{"formula": "BaInGa3", "sg": "I4mm, #107", "xc": "r²SCAN", "states at the Fermi level per eV per atom of its element (Ba 5d)": 0.23, "states at the Fermi level per eV per atom of its element (In 5s)": 0.012, "states at the Fermi level per eV per atom of its element (In 5p)": 0.25, "states at the Fermi level per eV per atom of its element (Ga 4s)": 0.065, "states at the Fermi level per eV per atom of its element (Ga 4p)": 0.26}
{"formula": "SrSnP", "sg": "P4/nmm, #129", "xc": "r2SCAN+rVV10", "electrons per atom (filled shells, Sn 5s)": 1.5, "band centre from the Fermi level (filled shells, Sn 5s) [eV]": -7.30, "electrons per atom (filled shells, Sn 5p)": 2.5, "electrons per atom (filled shells, P 3p)": 4.5, "band centre from the Fermi level (filled shells, P 3p) [eV]": -2.05}
{"formula": "CaCu2Zn4", "sg": "I4/mmm", "xc": "r²SCAN", "permittivity at 633 nm (ε1)": -3.2, "permittivity at 633 nm (ε2)": 11}
{"formula": "C14H16N10O8S2", "sg": "P-1", "xc": "r2SCAN+rVV10", "distance to the next valence band [eV]": 0.03}
{"formula": "Ni5ZnGa2", "sg": "Cmmm, #65", "xc": "r²SCAN", "volume [Å³ per atom]": 11.4}
{"formula": "La3Pd2PtIn3", "sg": "P-62m", "xc": "r²SCAN", "permittivity at 633 nm (ε1)": 0.43, "permittivity at 633 nm (ε2)": 17}
{"formula": "C4H22Cl3NdO10", "sg": "P-1, #2", "xc": "r2SCAN+rVV10", "nearest neighbours (H–O) [Å]": 0.97, "nearest neighbours (H–C) [Å]": 1.09, "nearest neighbours (H–Cl) [Å]": 2.02, "nearest neighbours (Nd–O) [Å]": 2.43}
{"formula": "Ba2InGa7", "sg": "P-4m2", "xc": "r²SCAN", "electrons per atom (filled shells, Ba 5p)": 5.9, "band centre from the Fermi level (filled shells, Ba 5p) [eV]": -13.80, "electrons per atom (filled shells, In 5s)": 1.1, "band centre from the Fermi level (filled shells, In 5s) [eV]": -5.78, "electrons per atom (filled shells, In 5p)": 2.1, "band centre from the Fermi level (filled shells, In 5p) [eV]": -3.55}